Calculated properties

Compound	Space group	Functional	Remark	Result
Y(C₂N₃)(CN₂)	Pnma	r2SCAN+rVV10	-	density 2.96 g/cm³; energy above competing phases 180 meV/atom; cohesive energy 6.14 eV/atom
Sc2Sn3N4	R-3m	r2SCAN+rVV10	-	volume 15.2 Å³ per atom
HfV	R-3m	r²SCAN	-	net moment 0.09 μB per atom
CaMoN₃	C2/m	r²SCAN	-	energy of formation -0.76 eV per atom
Na₂CuSiO₄	P4₂/m	a test of r2SCAN+U's magnetic order (no splitting calculated)	not an altermagnet	mean altermagnetic splitting in HSE06 0.000 eV
FeRhSb	F-43m	r²SCAN	-	net moment 1.32 μB per atom
Ti₂TaC₃	Pnma	r²SCAN	-	bulk modulus 291 GPa
Cs₂SnI₄Cl₂	I4/mmm	HSE	-	computed least direct gap 1.44 eV